Calculated properties

r²SCAN gives an In atom (bonded to 5 O; 3.80 Å from the defect) at interstitial H (charge +1; as a hydroxyl; nearest metals In at 2.7 Å, In at 2.7 Å, In at 2.8 Å, In at 3.1 Å and In at 3.3 Å) in amorphous In2O3 (remark: not checked against measurements; a learned potential made the glass; includes a lasting rearrangement of the glass; without the cell's charged background, about 0.2 eV higher per unit of positive charge; with the core hole its sign may differ) an initial-state In 1s binding-energy shift (relative to its element's mean in the defect-free film) of -0.36 eV and an initial-state In 1s binding-energy shift (relative to the same atom without the defect) of 0.16 eV. r²SCAN predicts that an In atom (bonded to 6 O; 3.48 Å from the defect) at interstitial H (charge -1; as a hydroxyl; nearest metals In at 2.6 Å, In at 2.6 Å, Zn at 2.7 Å, In at 2.7 Å and In at 2.9 Å) in amorphous oxide of In and Zn in the atomic ratio 1:1 (remark: not checked against measurements; a learned potential made the glass; it may ionize in a larger cell; metals trap two of the electrons, and in HSE06 such forms are almost never as stable as charge +1; without the cell's charged background, about 0.2 eV higher per unit of positive charge; with the core hole its sign may differ) has an initial-state In 1s binding-energy shift (relative to its element's mean in the defect-free film) of -0.01 eV and an initial-state In 1s binding-energy shift (relative to the same atom without the defect) of -0.05 eV. r²SCAN gives an In atom (bonded to 6 O; 3.99 Å from the defect) at an O vacancy holding one H (charge +1; as H on metal; the missing O was bonded to 1 In, 1 Ga and 2 Zn; nearest metals Zn at 1.6 Å, In at 2.2 Å, Zn at 2.6 Å, Ga at 3.1 Å and In at 3.4 Å) in amorphous InGaZnO4 generated with a cooling rate of 270 K/ps (remark: not checked against measurements; a learned potential made the glass; includes a lasting rearrangement of the glass; without the cell's charged background, about 0.2 eV higher per unit of positive charge; with the core hole its sign may differ) an initial-state In 1s binding-energy shift (relative to its element's mean in the defect-free film) of 0.00 eV and an initial-state In 1s binding-energy shift (relative to the same atom without the defect) of -0.06 eV. r²SCAN gives an In atom (bonded to 5 O and 1 H; to 6 O without the defect; 2.31 Å from the defect) at an O vacancy holding two H (charge +2; as one H on metal and a hydroxyl; the missing O was bonded to 4 In; nearest metals In at 2.1 Å, In at 2.2 Å, In at 2.3 Å, In at 2.3 Å and In at 3.4 Å) in a-InGaZnO (In:Ga:Zn = 10:1:1) (remark: not checked against measurements; a learned potential made the glass; without the cell's charged background, about 0.2 eV higher per unit of positive charge; with the core hole its sign may differ) an initial-state In 1s binding-energy shift (relative to its element's mean in the defect-free film) of 0.25 eV and an initial-state In 1s binding-energy shift (relative to the same atom without the defect) of 0.38 eV. r²SCAN gives an In atom (bonded to 6 O; 3.13 Å from the defect) at interstitial H (charge -1; as H on metal; nearest metals In at 1.9 Å, In at 2.0 Å, Ga at 3.0 Å, In at 3.1 Å and In at 3.4 Å) in amorphous oxide of In and Ga in the atomic ratio 3:1 (remark: not checked against measurements; a learned potential made the glass; usually not the lowest form at this charge; includes a lasting rearrangement of the glass; without the cell's charged background, about 0.2 eV higher per unit of positive charge; with the core hole its sign may differ) an initial-state In 1s binding-energy shift (relative to its element's mean in the defect-free film) of -0.14 eV and an initial-state In 1s binding-energy shift (relative to the same atom without the defect) of 0.25 eV. r²SCAN predicts that an In atom (bonded to 6 O; to 5 O without the defect; 2.56 Å from the defect) at interstitial H (charge +1; as a hydroxyl; nearest metals Zn at 2.5 Å, In at 2.6 Å, In at 2.7 Å, In at 2.9 Å and In at 3.2 Å) in amorphous In-Ga-Zn oxide (In:Ga:Zn = 2:1:1) (remark: not checked against measurements; a learned potential made the glass; without the cell's charged background, about 0.2 eV higher per unit of positive charge; with the core hole its sign may differ) has an initial-state In 1s binding-energy shift (relative to its element's mean in the defect-free film) of 0.29 eV and an initial-state In 1s binding-energy shift (relative to the same atom without the defect) of 0.24 eV. r²SCAN predicts that an In atom (bonded to 6 O; 3.83 Å from the defect) at interstitial H (charge -1; as H on metal; nearest metals In at 1.8 Å, Ga at 2.1 Å, In at 2.3 Å, Ga at 3.3 Å and In at 3.4 Å) in amorphous In-Ga oxide (In:Ga = 1:1) (remark: not checked against measurements; a learned potential made the glass; usually not the lowest form at this charge; without the cell's charged background, about 0.2 eV higher per unit of positive charge; with the core hole its sign may differ) has an initial-state In 1s binding-energy shift (relative to its element's mean in the defect-free film) of -0.30 eV and an initial-state In 1s binding-energy shift (relative to the same atom without the defect) of -0.26 eV. r²SCAN gives an In atom (with a share of the trapped electrons; neighbours O at 2.15, 2.27, 2.36 and 2.39 Å; nearest metal Zn at 2.91 Å; 2.65 Å from the defect) at interstitial H (charge -1; as a hydroxyl; nearest metals Zn at 2.3 Å, Zn at 2.5 Å, In at 2.6 Å, In at 2.6 Å and In at 2.9 Å) in a-InGaZnO (In:Ga:Zn = 3:1:2) (remark: not checked against measurements; a learned potential made the glass; it may ionize in a larger cell; metals trap two of the electrons, and in HSE06 such forms are almost never as stable as charge +1; without the cell's charged background, about 0.2 eV higher per unit of positive charge; with the core hole its sign may differ) an initial-state In 1s binding-energy shift (relative to its element's mean in the defect-free film) of 0.45 eV and an initial-state In 1s binding-energy shift (relative to the same atom without the defect) of 0.54 eV.